Computed values

[HSE06] PbSnTe2 (P-3m1), 3 + 3 superlattice: theoretical E_gap = 0.0 eV
[r2SCAN] ZnPd2Zr (P63/mmc): E_f = -0.7 eV/atom
[rSCAN] YLaN2 (P4/mmm), 1 + 1 superlattice: average DOS within approximately ±0.4 eV of the Fermi level = 0.089 states/eV per atom
[HSE06] Pd2V (Immm): theoretical E_gap = 0.0 eV
[PET-OMat-S (machine-learned potential)] A15 AlV3: E_f = -0.1 eV/atom
[HISS] VSe2H, nanosheet, two layers, parallel, Se over V: theoretical E_g^dir = 2.837 eV
[revTPSS] Lu4Sb2BiAs (R-3m), 1 + 1 superlattice: average DOS within approximately ±0.4 eV of the Fermi level = 0.177 states/eV per atom
[PBEsol+DMFT] Pd3In (Pm-3m): long-time d-shell moment in the paramagnet (maximum over sites) = 0.030 Bohr magnetons, maximum instantaneous local moment of a d shell = 0.672 Bohr magnetons, m*/m_band = 1.055
[PBEsol+U] ordered CuIn0.5Ga0.5O2 (R-3m), 2 + 2 superlattice: harmonic mean of the directional hole effective masses = 2.511 mₑ
[r2SCAN] La2Ir2AlGa2 (Cm): average DOS within approximately ±0.4 eV of the Fermi level = 0.555 states/eV per atom
[PET-OMat-S (machine-learned potential)] W4B3C3 (C2/m), 2 + 2 superlattice: G_Hill = 92.96 GPa, modulus of elasticity (Hill average) = 251.7 GPa, Hill-averaged Poisson ratio = 0.354, polycrystalline longitudinal sound velocity = 5.577 km s⁻¹, polycrystalline transverse sound velocity = 2.651 km s⁻¹, Debye characteristic temperature from elastic data = 410.9 K
[AM05] In3AgSbAsSe2 (Pm), 2 + 2 superlattice (remark: doubtful: it includes the strain energy of another functional's geometry): E_f = -0.3 eV/atom
[r2SCAN] ordered Hf0.5Zr0.5Ge (Pmc21), 2 + 2 superlattice: E_f = -0.8 eV/atom
[r2SCAN] Co3NiSr4 (Pmm2): net magnetic moment μ = 0.5 μ_B/atom
[r2SCAN] Zr2Pd4ZnGa (P-6m2), 2 + 2 superlattice: cell volume per atom = 17 Å³/atom
[LDA] TaCdZnN3 (Cm), 1 + 1 superlattice (remark: doubtful: it includes the strain energy of another functional's geometry): E_f = -0.8 eV/atom